Computed values

An Al$_\text{Zn}$ center in inverse spinel zinc orthostannate [P4$_{1}$22] (Wyck. 4a, frac. coords. 0 0.22 0, most defect-favoring growth limit) was studied in r2SCAN with HSE06 band edges, where its formation energy with Fermi level at valence band top (charge +1) equals -2.70 eV and its formation energy with Fermi level at valence band top (charge 0) equals 0.53 eV.
A Mg$_\text{Si}$ center in enstatite (magnesium metasilicate) (growth environment most conducive to this defect, lattice site 8c (0.2, 0.03, 0.84)) was studied in r2SCAN with HSE06 band edges, where its formation energy with Fermi level in mid gap equals 2.10 eV.
Within r2SCAN+rVV10 with HSE06 band edges, Se on P's site in AgP15 [P-1] (site 2i at 0.37 0.55 0.63) is found to have a unpaired electrons (charge +1) of 0.00, a unpaired electrons (charge 0) of 1 and a unpaired electrons (charge -1) of 0.00.
Within hybrid DFT (HSE06), the (110) surface of C10H10N8Ni [P-1] (ending in H over half a plane of C6H4N6, C, HN, C, H, Ni, H, N, CHN, H, CH, C3HN2, C3HN2, CH, H, CHN, N, H, Ni, H, C, HN, C, H, C6H4N6, H, C and N, from the bulk band edges) is found to have an ionization energy of 6.37 eV.
Within r2SCAN+rVV10, the (100) surface of Cu3TaTe4 [P-43m] (ending in half a plane of Cu over 2 Te) is found to have a theoretical gap at face of 1.25 eV.
Within DFT (r2SCAN), a neutral Ba vacancy in BaPt4Ge12 [Im-3] (Ba-rich) is found to have a formation energy of 4.22 eV.
Within DFT (r2SCAN), a random alloy of NbCrAlC [P63/mmc] is found to have a volume of 13.2 Å³/atom.
Within DFT (r2SCAN), the (11-1) surface of Cu2Al2TeS3 [C2] (ending in CuAlTeS over Al, from the bulk band edges) is found to have an electron affinity of 3.76 eV.
RbS$_{3}$ [P2$_{1}$/c] was studied in r2SCAN+rVV10, where its theoretical band gap equals 1.88 eV.
Within r2SCAN+rVV10 with HSE06 band edges, a H$_\text{i}$ center in strontium indium sulfide (SrIn$_{2}$S$_{4}$) [Fddd] is found to have a transition level above valence band (+1/-1) of 2.20 eV and a transition level below conduction band (+1/-1) of 1.02 eV.
Within r2SCAN+rVV10, Sb$_{3}$SI$_{4}$Cl$_{3}$ [P3m1] is found to have a theoretical least direct gap with spin-orbit coupling of 1.81 eV.
A Br$_\text{Se}$ center in 3R-tungsten diselenide [R3m] (Wyck. 3a, frac. coords. 0 0 0.42, most defect-favoring growth limit) was studied in r2SCAN+rVV10 with HSE06 band edges, where its formation energy with Fermi level in mid gap equals 1.55 eV.
The (0001) surface of CsSb(PO4)2 [P-3] (ending in half a plane of Cs over O, from the bulk band edges) was studied in DFT (r2SCAN), where its ionization energy equals 5.78 eV.
Mg$_{5}$Pd$_{6}$Si(021) surface [Cmmm] (half a layer of Pd termination above Mg) was studied in DFT (r2SCAN), where its work function equals 4.03 eV.
Ca on Sn's site in CaSnO3 [R-3] was studied in r2SCAN with HSE06 band edges (remark: further charges may be stable), where its transition level above valence band (-1/-2) equals 2.12 eV and its transition level below conduction band (-1/-2) equals 2.68 eV.
Be$_\text{Ga}$–Ca$_\text{Ga}$ in beta-gallium oxide was studied in DFT (r2SCAN), where its lowest energy found relative to the nearest pair (charge -2, 4.47 Å apart) equals 0.05 eV.